Measurements on LaS (Fm-3m) find a bulk modulus of 83 GPa (fcc). When NaCl-type LaS is calculated with PBEsol, the K_0 is 91 GPa.

Experiment gives PbS (Fm-3m) a bulk modulus of 58.6 GPa (galena, single crystal, 298 K, adiabatic). When galena (PbS) is calculated with LDA, the K_0 is 64 GPa.